First-principles data

1. 2-atom Bi cluster supported on H-covered Ru(0001) (one full layer of H, all in fcc hollows), lowest form found, unreacted with the surface: PBEsol (remark: the same calculation in r2SCAN+rVV10 missed its lab check) binding energy per atom against free atoms (positive if bound) 3.34 eV
2. Nb_3 cluster supported on bare rutile TiO₂(110), lowest form found, unreacted with the surface: rev-vdW-DF2 (remark: the same calculation in r2SCAN+rVV10 missed its lab check; rests on an intact structure that is metastable against reacting with the surface; the program warned about an electronic state; depends on the slab's thickness) binding energy per atom against free atoms (positive if bound) 5.66 eV
3. a 4-atom Pd cluster on bare Si(100), with buckled dimers (p(2×2)), lowest form found, unreacted with the surface: r2SCAN+rVV10 (remark: this method missed its lab check; rests on an intact structure that is metastable against reacting with the surface; the flat form isn't level) binding energy per atom against free atoms (positive if bound) 4.58 eV, energy to split into adsorbed clusters of 2 and 2 atoms 0.98 eV
4. 2-atom Sb cluster on TiN(111) capped by 1 ML F occupying the N sites of the following layer, lowest form found, unreacted with the surface: RPBE (remark: the same calculation in r2SCAN+rVV10 missed its lab check; a cluster changed between flat and heaped in this method; an idealized termination) binding energy per atom against free atoms (positive if bound) 1.43 eV